Simulation summary

r2SCAN+rVV10 predicts that ZrO2 (polar orthorhombic, No. 29) doped with Y on 6.25% of cation sites and F on 3.12% of anion sites (mechanically free, single Zr30Y2O62F2 SQS, monodomain, long axis as 1, polarization as 3, sign of P taken from the fluorite reference) (remark: not checked against measurements) has an elastic tensor component C11 of 363 GPa, an elastic tensor component C22 of 376 GPa, an elastic tensor component C33 of 366 GPa, an elastic tensor component C23 of 125 GPa, an elastic tensor component C13 of 108 GPa and an elastic tensor component C12 of 143 GPa.

optB88-vdW//r2SCAN+rVV10 predicts that the reaction Ru(EtCp)2 → C14H17Ru* + H* (by C-H scission; Ru(EtCp)2 = bis(ethylcyclopentadienyl)ruthenium) at a full inhibitor layer of acetic acid (bound by AcOH → C2H3O2* + ½ H2; 7.4 per nm²) on bare tungsten(110) (1.48 nm² surface unit cell) (remark: not checked against measurements; from a constrained structure, not a true saddle; the inhibitors move aside, over an unknown barrier) has a transition-state level, with the zero of energy at the separated reactants of 3.17 eV, an activation energy from the adsorbed state of 3.91 eV and an inhibitor-induced shift in transition-state energy (inhibited minus uninhibited surface, each at its best site) of 6.29 eV.

LDA predicts that Al-substituted m-phase ZrO2 (P21/c) with an Al cation fraction of 6.25% and a compensating O-vacancy fraction of 1.56% (fully relaxed, single Zr30Al2O63 SQS) (remark: not checked against measurements) has a total energy difference with respect to the polar Pca2_1 polymorph of -30.7 meV per formula unit.

harmonic transition-state theory on optB88-vdW//rev-vdW-DF2 gives N-N bond scission in adsorbed N2 to give 2 N* on Ni(111) (remark: the same calculation in rev-vdW-DF2 missed its lab check on barriers) a log10 of the forward rate coefficient in s⁻¹ at 200 °C of -9.6, a log10 of the forward rate coefficient in s⁻¹ at 300 °C of -5.9, a log10 of the forward rate coefficient in s⁻¹ at 400 °C of -3.3, a 300 °C reverse rate constant per site at unit coverages, log10(k/s⁻¹) of -3.4 and a log10 of the fraction of gas-phase collisions with the surface that lead to reaction at 300 °C of -16.7.

r2SCAN+rVV10 predicts that pyrrole adsorbed on amorphous Al2O3 with 7.2 OH per 100 Å² of surface (1.11 nm² surface unit cell) (remark: includes a surface proton's move; one patch of a glass that a learned potential made; the slab has a lower form) has a shortest adsorbate–surface H–O distance (H of the adsorbate, O of the surface) of 1.87 angstrom and a net Bader charge on the adsorbed molecule of 0.02 e.

B2GP-PLYP-D3(BJ)//ωB97X-D3(BJ) predicts that gaseous Mo(PMe3) (name: (trimethylphosphine)molybdenum) (remark: not checked against measurements; spin-contaminated; an electronic state is unsure) has a first VDE of the corresponding monoanion of 0.04 eV.

PBEsol predicts that AlN (P63mc) (wurtzite structure, in shear on (0001) along [1-100], other stresses relaxed) has a τ_true at shear strain γ = 21% of 17.4 GPa, a τ_true at shear strain γ = 24.5% of 18.5 GPa, a τ_true at shear strain γ = 28% of 18.9 GPa and a τ_true at shear strain γ = 31.5% of 18.5 GPa.

PBEsol ΔSCF on r2SCAN+rVV10 geometries predicts that a surface O atom (bonded to Si, and to Mo of the adsorbate; accepting an H bond from O; 0.6 Å below the adsorbate-free surface's top heavy atom) beside the adsorbed product of the step O-H* + O-Mo(NtBu)2(NMe2)* → (O)2Mo(NtBu)2* + HNMe2 (earlier: Mo(NtBu)2(NMe2)2 binds at O-H and loses NMe2 as HNMe2) on a-SiO2 functionalized with OH at 4.1 groups/nm² (θ = 0.69 nm⁻²) (remark: its lab check passed, but had no case like this; one small patch, and a learned potential made the glass; the surface is metastable, as it has a lower form; the product may have lower forms) has an O 1s binding energy (referenced to the vacuum level of the adsorbate-free surface, calibrated to one measured line) of 537.31 eV and a ΔBE(O 1s) vs. the substrate peak of -0.85 eV.

scalar-relativistic r2SCAN gives an isolated neutral O–Kr atom pair (lowest state found, positive when the dipole vector (− to +) points toward Kr) a dipole moment μ at an interatomic distance of 1.6 Å of 3.15 D, a dipole moment μ at an interatomic distance of 1.8 Å of 3.39 D, a dipole moment μ at an interatomic distance of 2 Å of 1.43 D, a dipole moment μ at an interatomic distance of 2.2 Å of 1.19 D, a dipole moment μ at an interatomic distance of 2.4 Å of 0.88 D and a dipole moment μ at an interatomic distance of 2.6 Å of 0.61 D.

ωB97X-D3(BJ) predicts that the gas-phase reaction Ru(EtCp)(dmpd) + Si(NH2)4 → Ru(NHSi(NH2)3)(EtCp) + Hdmpd (second reactant: a molecular model of an amino group; surface modeled: silicon nitride; Hdmpd: 2,4-dimethyl-1,3-pentadiene, dmpd: 2,4-dimethylpentadienyl) (remark: the new group bends back onto the metal, which a surface may not allow) has a S(products) − S(reactants) at 298 K and 1 bar of 58.5 J/(mol K) and a ΣZPE(products) − ΣZPE(reactants) of -4.1 kJ/mol.

transition-state theory on HSE06-D3(BJ)//r2SCAN+rVV10 gives the ligand transfer F* + BCl3 → Cl* + BFCl2, which hands Cl to a top Al atom (originally bonded to 6 F) on alpha-AlF3 (01-12), 6-fold coordinated site (surface unit cell of 1.92 nm²) (remark: r2SCAN+rVV10 missed its lab check on barriers; a lower path may exist) a lg(r/s⁻¹) per free surface site at 150 °C, starting from the gas at a pressure of 1 Torr of 1.3, a lg(r/s⁻¹) per free surface site at 250 °C, starting from the gas at a pressure of 1 Torr of 1.1 and a lg(r/s⁻¹) per free surface site at 350 °C, starting from the gas at a pressure of 1 Torr of 1.0.

r2SCAN (VASP) gives Ge occupying the C lattice site at a (4,4)-type quadruple Shockley fault lying in the (0001) plane of hexagonal SiC (carborundum) (P6_3mc) (4H, Zhdanov notation read toward the Si face, charge state 0, relative to the same defect on the bulk cubic site) (remark: not checked against measurements) an E_seg (hexagonal stacking, 0.9 Å from the fault midplane toward the cation face) of 0.001 eV, an E_site (cubic stacking, 1.6 Å from the fault midplane toward the anion face) of 0.008 eV, an E_seg (cubic stacking, 3.5 Å from the fault midplane toward the cation face) of 0.016 eV, an E_site (cubic stacking, 4.1 Å from the fault midplane toward the anion face) of 0.032 eV and a relative defect energy ΔE at a hexagonal (h) site 14.2 Å from the fault mid-plane towards the anion-polar face of 0.012 eV.

r2SCAN + harmonic transition-state theory gives a regular O atom near the interface of amorphous HfO2 on amorphous In3GaZn2O8 (0.7 Å into the amorphous In3GaZn2O8 from interface 2, total charge +1, reaction: O-H → H on another O, sought towards the channel's middle) (remark: one path at one site in one model; only H's modes are counted, with one too many at the saddle; no tunnelling; not checked against measurements) a kH/kD for the forward reaction at 125 °C of 2.1 and a kH/kD for the forward reaction at 400 °C of 1.5.

r2SCAN+rVV10 predicts that a free-standing (101) film of 6 cation layers cut from rutile (P42/mnm) GeO2 (2×1 cell, with 5 H2O taken up on each face per 46 Å² cell) (remark: not checked against measurements) has an interlayer spacing between cation layers 1 and 2 (numbered from the surface, averaged over both faces) of 2.420 angstrom, an interlayer spacing between cation layers 2 and 3 (numbered from the surface, averaged over both faces) of 2.405 angstrom and an interlayer spacing between cation layers 3 and 4 (numbered from the surface, averaged over both faces) of 2.408 angstrom.

RPBE gives SiH3Cl on clean TiN(100) (coverage 0.86 per nm², reacted: split into SiH3 (on N and Ti) and Cl (on Ti), 1 Si-Cl bond opened) (remark: the same calculation in r2SCAN+rVV10 missed its lab check; other products may be lower) a reactive chemisorption energy, gas-phase reference (negative = exothermic) of -0.46 eV.

HSE06-D3(BJ)//r2SCAN+rVV10 with a ωB97M-V cluster correction predicts that the etch step (*Si)(*SiH)2SiH + HCl(g) → (*Si)(*SiH)2SiCl + H2(g) (HCl replacing H) on H-terminated Si(110) (one H per surface Si atom) (1.25 nm² supercell) (remark: not checked against measurements) has an adsorption energy E_ads before reaction (negative = exothermic) of -0.12 eV, an E(separated products) − E(separated reactants) of -0.81 eV and an adsorbed product complex energy with respect to the isolated reactants of -0.11 eV.

RPBE//r2SCAN+rVV10 gives the reaction PhCOOH → C7H5O2* + H* (by O-H scission; PhCOOH = benzoic acid) on bare copper(111) (0.88 nm² surface unit cell) (remark: r2SCAN+rVV10 missed its lab check on barriers) an activation energy from the adsorbed state of 1.04 eV and a transition-state level, with the zero of energy at the separated reactants of 1.77 eV.

binary-encounter-Bethe (BEB) theory on Hartree-Fock orbitals with an ωB97M-V threshold gives gaseous H2Se (name: hydrogen selenide) (remark: not checked against measurements) a total electron-impact ionization cross section at 10 eV of 0.0507 Å², a total electron-impact ionization cross section at 12 eV of 0.476 Å², a total electron-impact ionization cross section at 15 eV of 1.23 Å², a total electron-impact ionization cross section at 20 eV of 2.60 Å², a total electron-impact ionization cross section at 30 eV of 4.15 Å² and a total electron-impact ionization cross section at 50 eV of 5.09 Å².

HSE06-D3(BJ)//r2SCAN+rVV10 predicts that the reaction Ru(tmm)(CO)3 → Ru(tmm)(CO)2* + CO (Ru(tmm)(CO)3 = tricarbonyl(trimethylenemethane)ruthenium) at a full inhibitor layer of pyridine (bound by pyridine + H* → C5H6N*; 1.4 per nm²) on amorphous TiO2 with 4.1 OH per 100 Å² of surface (1.46 nm² surface unit cell) (remark: not checked against measurements; one patch of a glass that a learned potential made; the reference layer relaxed to a lower form) has an E(adsorbed products) − E(separated reactants) of 0.24 eV.

LAK + Boltzmann transport with a constant mean free path gives hexagonal AlNiHf (P-62m) (after r2SCAN structural relaxation) (remark: not checked against measurements) a three-axis-averaged transverse orbital Δρ/ρ(0) at Bℓ = 100 T nm (ℓ the mean free path) of 1.2 %, a three-axis-averaged transverse orbital Δρ/ρ(0) at Bℓ = 1000 T nm (ℓ the mean free path) of 37 %, a longitudinal Lorentz-force magnetoresistance Δρ/ρ0 (three-axis mean, B × mean free path = 100 T nm) of 0.48 % and a longitudinal Lorentz-force magnetoresistance Δρ/ρ0 (three-axis mean, B × mean free path = 1000 T nm) of 11 %.

r2SCAN+rVV10 predicts that wurtzite AlN co-doped with Sr (25% of cation sites) and Hf (25% of cation sites) (fully relaxed, single Al24Sr12Hf12N48 SQS) (remark: this method missed its lab check) has an electromechanical coupling coefficient k_t² of 12.5 %.

r2SCAN+rVV10//rev-vdW-DF2 predicts that solid C2H4Cl6Si2 (SMILES Cl[Si](Cl)(Cl)CC[Si](Cl)(Cl)Cl) (molecular crystal, sp. gr. P21/c, Z(primitive) = 2) (remark: the same calculation in rev-vdW-DF2 missed its lab check on differences between like compounds) has a sublimation energy excluding zero-point and thermal contributions of 87.2 kJ/mol and a ΔH_subl at T = 298 K of 82.8 kJ/mol.

HSE06 on r2SCAN geometries gives an O atom (bonded to 2 In and 1 Ga at 1.87 to 2.15 Å) in amorphous In-Ga-Zn oxide (In:Ga:Zn = 1:4:1) (defect-free, quenched sample 1) (remark: such values missed their lab check; a learned potential made the glass) a C_Q(¹⁷O) of 4.48 MHz.

B2GP-PLYP-D3(BJ)//ωB97X-D3(BJ) gives the gas-phase dissociative electron attachment e⁻ + SiH2(OEt)2 → SiH2(OEt)⁻ + OEt (remark: not checked against measurements; a structure keeps a stray imaginary mode) a reaction threshold energy from thermochemistry at 0 K of 3.83 eV.

r2SCAN+rVV10 gives Ni cluster with 6 atoms on a free-standing MoS2 single layer containing V_S at one in 16 top S sites (most stable 3D or vertical isomer) a d_min(Ni-Ni) in the cluster of 2.28 angstrom, a shortest distance to a surface S atom of 2.11 angstrom, a qB(cluster) of 0.68 e, a μ_spin(cluster), Hirshfeld of 2.5 μB and an E_adh (vs. isolated cluster at its as-adsorbed geometry, positive if bound) of 7.72 eV.

HSE06 on r2SCAN geometries gives the (111) intrinsic stacking fault in cubic BAs (boron monoarsenide) (F-43m) (ε⊥ = +3% (tension positive), energies as enthalpies at the resulting constant normal stress) an electron potential energy discontinuity at the fault, positive if higher on the cation-face side of -0.044 eV.

r2SCAN+rVV10 gives the reaction HfI4 → HfI3* + I* on bare cobalt(0001) (0.84 nm² surface unit cell) a QTAIM charge of the reacting Co atom at the transition state of 0.02 e, a QTAIM charge of the reacting Hf atom at the transition state of 1.67 e and a QTAIM charge of the reacting I atom at the transition state of -0.37 e.

r2SCAN + harmonic transition-state theory predicts that missing O atom near the interface of amorphous SiO2 with amorphous InGaZnO4, atomistic model 2 (3.4 Å into the amorphous InGaZnO4 from interface 2, total charge +1, reaction: H in the O vacancy → the vacancy + H on a nearby anion) (remark: one path at one site in one model; an end point may not be fully relaxed; only H's modes are counted; no tunnelling; not checked against measurements) has a kH/kD for the forward reaction at 125 °C of 1.7, a kH/kD for the forward reaction at 400 °C of 1.5, a reverse-rate isotope ratio, H over D, at T = 125 °C of 5.8 and a reverse-rate isotope ratio, H over D, at T = 400 °C of 2.9.

r2SCAN+rVV10//rev-vdW-DF2 predicts that decomposition of surface-bound Rh(CH3NC(CH3)NCH2) to adsorbed Rh and adsorbed CH3NC(CH3)NCH2 on rhodium (111) (remark: this method puts whole depositions too far uphill; the slab's lower magnetic state isn't used) has a surface reaction energy ΔE, each adsorbate in its own cell of 0.07 eV.

r²SCAN gives tetragonal (P42/nmc) Hf0.5Zr0.5O2 with Ba on 3.12% of the cation sites and compensating vacancies on 1.56% of the O sites (stress-free, one quasi-random Zr16Hf15BaO63 cell) (remark: the same calculation in r2SCAN+rVV10 missed its lab check; the tetragonal cell is distorted, and is tetragonal only on average) a total energy difference with respect to the polar Pca2_1 polymorph of 38.7 meV per formula unit.

ωB97M-V//ωB97X-D3(BJ) predicts that gaseous (CH3)2SiNH (remark: not checked against measurements) has an adiabatic ionisation potential (AIP) of 8.23 eV.

PBEsol (partly with r2SCAN force constants) + T-matrix and Boltzmann transport gives Ta_In in ZB indium monoarsenide (q = +2, n_def = 1 × 10²⁰ cm⁻³, no scattering by free carriers) (remark: the same calculation in r2SCAN missed its lab check on dopants that give free carriers; the defect's scattering is probably a little low; the change in the bonds probably reaches beyond the atoms calculated; from a small supercell, whose images affect the defect strongly; the host's gap nearly or wholly closes in this functional) an average phonon-defect scattering rate at 0.5 THz due to force-constant changes only of 0.25 ns⁻¹, an average phonon-defect scattering rate at 1 THz due to force-constant changes only of 15 ns⁻¹, an average phonon-defect scattering rate at 1.5 THz due to force-constant changes only of 62 ns⁻¹ and an average phonon-defect scattering rate at 2 THz due to force-constant changes only of 67 ns⁻¹.